Calculated properties

Ca6Al2N (I4/mmm); r2SCAN; L* (CIELAB colour): 75; CIELAB a* (+ red, − green): 2; colour coordinate b*: 6; chroma (C*ab): 7
Ba3Pd8Ag (R3m, #160); r2SCAN; volume per atom: 20.5 Å³/atom